| Crystal | Symmetry | System | Method | Remark | Result |
|---|---|---|---|---|---|
| hafnon (hafnium(IV) silicate) | - | oxygen-site nitrogen, spin magnetic moments of 1 and 0 μB in charge states +2 and +1, respectively, metastable in charge state +1 | DD-r2SCAN | one charge is never the lowest (negative U); the same atoms are lower as another defect; such barriers missed their lab check, and real ones can be far lower | classical thermal barrier for hole capture from the 1D configuration-coordinate model, starting charge state +1 0.18 eV; Marcus-theory energy barrier to hole capture, initial charge +1 0.14 eV |
| bixbyite diindium trioxide | Ia-3 | oxygen-site nitrogen paired with a vacant indium site, indium site having 6 oxygen neighbours, mean distance 2.19 Å, excess of spin-up over spin-down worth 0 μB at charge +2 and 1 μB at charge +1 | r²SCAN | it has rearranged away from the named sites; one charge is never the lowest (negative U); from an extrapolated curve; such barriers missed their lab check, and real ones can be far lower | classical barrier to electron trapping by the defect in charge state +2, from configuration-coordinate curves 0.27 eV; Marcus activation energy for electron capture by the defect in charge state +2 0.26 eV |
| indium gallium zinc oxide (InGaZnO$_4$) | P2/m | zinc-site magnesium paired with oxygen-site nitrogen, cation-ordered structure, O site coordinated by 2 Ga + 2 Zn, average distance 1.99 Å, total magnetic moment 2 μB for q = +3 and 1 μB for q = +2, metastable configuration for q = +3 | DD-r2SCAN | one charge is never the lowest (negative U); the pair isn't bound at some charges; such barriers missed their lab check, and real ones can be far lower | classical barrier to electron trapping by the defect in charge state +3, from configuration-coordinate curves 0.17 eV; Marcus activation energy for electron capture by the defect in charge state +3 0.20 eV; classical thermal barrier for hole capture from the 1D configuration-coordinate model, starting charge state +2 0.00 eV; Marcus-theory energy barrier to hole capture, initial charge +2 0.00 eV |
| rutile germanium(IV) oxide | - | oxygen-site nitrogen, spin magnetic moments of 0 and 1 μB in charge states +5 and +4, respectively, metastable in charge state +4 | HSE | it has rearranged away from the named sites; the same atoms are lower as another defect; an unsure charge correction; such barriers missed their lab check, and real ones can be far lower | classical thermal barrier for hole capture from the 1D configuration-coordinate model, starting charge state +4 0.16 eV |
| ordered Hf$_{0.5}$Zr$_{0.5}$O$_2$ | Pc | hafnium-site tungsten paired with the hydrogen interstitial, spin magnetic moments of 1 and 2 μB in charge states +2 and +1, respectively, metastable in charge state +1 | DD-r2SCAN | the pair isn't bound at some charges; such barriers missed their lab check, and real ones can be far lower | classical barrier to electron trapping by the defect in charge state +2, from configuration-coordinate curves 0.93 eV; Marcus activation energy for electron capture by the defect in charge state +2 0.85 eV |
| α-beryllium monoxide | - | beryllium-site lithium, M$_{tot}$ = 1 μ_B at q = 0, M$_{tot}$ = 0 μ_B at q = -1 | HISS | from an extrapolated curve; such barriers missed their lab check, and real ones can be far lower | classical thermal barrier for hole capture from the 1D configuration-coordinate model, starting charge state -1 0.00 eV; Marcus-theory energy barrier to hole capture, initial charge -1 0.01 eV |
| wurtzite zinc monoxide | P6$_3$mc | zinc-site sodium paired with a vacant oxygen site, M$_{tot}$ = 1 μ_B at q = 0, M$_{tot}$ = 0 μ_B at q = -1 | r²SCAN | one charge is never the lowest (negative U); from an extrapolated curve; such barriers missed their lab check, and real ones can be far lower | classical thermal barrier for hole capture from the 1D configuration-coordinate model, starting charge state -1 0.01 eV |
| ZB gallium monoarsenide | - | arsenic-site chlorine, M$_{tot}$ = 0 μ_B at q = +2, M$_{tot}$ = 1 μ_B at q = +1 | r²SCAN | one charge is never the lowest (negative U); one charge would lose its carrier to a band; from an extrapolated curve; such barriers missed their lab check, and real ones can be far lower | classical thermal barrier for hole capture from the 1D configuration-coordinate model, starting charge state +1 0.15 eV |
| monoclinic hafnium(IV) oxide | - | hafnium-site lutetium paired with a vacant oxygen site, O site, CN = 3 (Hf), d$_{avg}$ = 2.08 Å, M = 0 μB (q = +1), 1 μB (q = 0), metastable at q = 0 | DD-r2SCAN | the host also self-traps holes; such barriers missed their lab check, and real ones can be far lower | classical thermal barrier for hole capture from the 1D configuration-coordinate model, starting charge state 0 2.23 eV; Marcus-theory energy barrier to hole capture, initial charge 0 1.68 eV |
| alpha-aluminum(III) oxide | - | aluminum-site platinum, M$_{tot}$ = 0 μ_B at q = +1, M$_{tot}$ = 1 μ_B at q = 0 | HSE | from an extrapolated curve; such barriers missed their lab check, and real ones can be far lower | classical barrier to electron trapping by the defect in charge state +1, from configuration-coordinate curves 0.91 eV |
| diamond cubic elemental silicon | - | silicon self-interstitial, M$_{tot}$ = 0 μ_B at q = +2, M$_{tot}$ = 1 μ_B at q = +1 | DD-r2SCAN | one charge is never the lowest (negative U); such barriers missed their lab check, and real ones can be far lower | classical thermal barrier for hole capture from the 1D configuration-coordinate model, starting charge state +1 0.03 eV |
| beta-trisilicon tetranitride | - | silicon-site hafnium paired with a vacant nitrogen site, N site, CN = 3 (Si), d$_{avg}$ = 1.74 Å, M = 0 μB (q = -1), 1 μB (q = -2), metastable at q = -1 | HISS | such barriers missed their lab check, and real ones can be far lower | classical barrier to electron trapping by the defect in charge state -1, from configuration-coordinate curves 0.23 eV; Marcus activation energy for electron capture by the defect in charge state -1 0.21 eV |